Task: estimate the DFT-LDA result for the (100) caesium tetrachloroaluminate surface [Pnma] (5.8 Å film) (remark: doubtful: it includes the strain energy of another functional's geometry).
Answer: E_surf 0.12 J/m²

Q: What does PBEsol+D4 give for the (100) surface of UPS [P4/nmm] (7.4 Å film)?
A: The work function is 3.99 eV.

Task: estimate the DFT (PBEsol) result for O-site N (site 2 of 4) in Ba2 O5 Sc2 [C2/c] (1 in 20).
Answer: total magnetic moment per cell 1 μB and maximum spin magnetic moment on a single atom 0.638 μB

Q: What does r2SCAN meta-GGA give for ScGaAl2O6 [P-3m1]?
A: The average volume per atom is 10.0 Å3/atom.

Task: estimate the MACE-MPA-0 (machine-learned potential) result for Cs1 Na2 S3 Se1 Ta1 [Cm].
Answer: shear modulus (VRH average) 8.62 GPa, Young's modulus (Voigt–Reuss–Hill average) 22.42 GPa, max. Γ phonon freq. (computed cell) 411.3 cm⁻¹, energy of mixing ΔE_mix (reference states: CsNa2TaS4 and CsNa2TaSe4, both in space group I-42m) -6.331 meV atom⁻¹, Hill-averaged Poisson ratio 0.301 and polycrystalline P-wave velocity 2.941 km/s

Q: What does BEEF-vdW give for Nb5TiC6 [C2/m]?
A: The DOS near EF (about ±0.4 eV) is 0.361 states/eV per atom.

Q: What does r2SCAN meta-GGA give for Fe5 Mn1 Ni1 Pt1 [Amm2]?
A: The lattice parameter along the a axis is 2.895 Å, the b lattice parameter is 8.360 Å, the c is 8.267 Å, the ρ is 9.758 g/cm^3, the average distance from each atom to its closest neighbor is 2.482 Å and the average nearest-neighbor distance around Ni (CN = 8) is 2.469 Å.

Task: estimate the GAM result for Sb-site Se in Ba1 Mg2 Sb2 [C2/c] (1 in 16) (remark: doubtful: it includes the strain energy of another functional's geometry).
Answer: ΔE_sub -0.75 eV

Q: What does DFT (PBEsol) give for As2 Cs2 Ga2 O1 [C2/m] (remark: doubtful)?
A: The static dielectric constant is 12.8.

Task: estimate the rVV10 result for a 2D sheet of Bi2 Se2 Te1 [R3m] (2 layers) (remark: doubtful).
Answer: ionization potential (IP) 5.15 eV

Q: What does SevenNet-l3i5 (machine-learned potential) give for C1 Nb1 Ti1 [R3m]?
A: The heat of formation is -0.58 eV per atom.

Task: estimate the DFT (PBEsol) result for the (001) Au1 Ni1 Y1 surface [P2_1/c] (6.8 Å film).
Answer: DOS near EF (about ±0.2 eV) 0.657 states/eV per atom

Task: estimate the DFT-LDA result for a neutral Ir vacancy (next to 7 Hf and 4 Ir) in Hf6Ir5Rh [P-1] (24-atom cell, from the pure elements) (remark: doubtful: it includes the strain energy of another functional's geometry).
Answer: defect formation energy 2.94 eV

Task: estimate the HISS result for vanadium-site W in L12 VRh3 (1 in 8).
Answer: DOS near EF (about ±0.4 eV) 0.371 states/eV per atom

Task: estimate the optB86b-vdW result for a neutral Se-site vacancy (next to 6 Mg) in Mg2 Pb5 S5 Se2 [Cm] (42-atom cell, from the pure elements) (remark: doubtful: it includes the strain energy of another functional's geometry).
Answer: defect formation energy 3.15 eV

Task: estimate the PET-OMAD-S (machine-learned potential) result for Rh2 W1 [Pnma].
Answer: lowest zone-centre optic mode frequency (negative when imaginary) 99.79 cm⁻¹